Task: estimate the r²SCAN result for Zr5TiN6 (P63/mcm).
Answer: ρ 6.98 g/cm³, energy relative to competing phases 32 meV/atom, atomization energy per atom 7.07 eV/atom and DOS(EF) 0.14 per eV per atom

Task: estimate the r²SCAN result for Sr6Rh5O15 (R32).
Answer: theoretical bandgap 0.3 eV

Q: What does r²SCAN give for the (100) GaLiSi surface (F-43m) (remark: may be polar)?
A: The surface formation energy is 1.0 J/m^2.

Task: estimate the QSGW with the vertex result for HgAs2O6 (P-31m).
Answer: bandgap Eg (QSGW + vertex) 3.87 eV and vertex-corrected QSGW direct band gap 4.59 eV